unsupported 3-cation-layer (111) slab cleaved from ferroelectric o-HfO₂ (Pca21), c as the polar axis, lateral cell dimensions optimized, areas of the unrelaxed slab, no adsorbates / HSE06 on r2SCAN+rVV10 geometries (remark: not checked against measurements; the k-mesh can miss a band edge) / electron affinity (from the bulk band edge, polarization's positive face): 1.21 eV / electron affinity (from the bulk band edge, polarization's negative face): 2.68 eV
isolated system of one neutral vanadium atom and one neutral thallium atom, lowest-energy state found, zero impact parameter, as a function of c.m. collision energy / scalar-relativistic LDA (remark: not checked against measurements; lacks spin-orbit coupling, which matters here) / distance of closest approach (at 1 eV): 1.990 Å / distance of closest approach (at 3 eV): 1.883 Å / distance of closest approach (at 10 eV): 1.676 Å / distance of closest approach (at 30 eV): 1.428 Å / distance of closest approach (at 100 eV): 1.136 Å
an interstitial O2 molecule in amorphous In-Ga oxide (In:Ga = 1:2), at a site beside a void where it rests at charge 0 as a triplet O2 molecule, with O bonded to no metal, and O bonded to no metal / HSE06 (relaxed in HSE06) (remark: a learned potential made the glass; not checked against measurements, and a related check on crystals missed; one site in one model; includes a lasting rearrangement of the glass) / effective correlation energy U: 0.23 eV
monoclinic ZrO2 [P21/c], W on Zr's site, net spin 1 μB at charge +1 and 2 μB at charge 0 / HSE (remark: such barriers missed their lab check, and real ones can be far lower) / classical capture barrier from the configuration-coordinate curves (electron capture at charge +1): 0.17 eV / Marcus capture barrier (electron capture at charge +1): 0.16 eV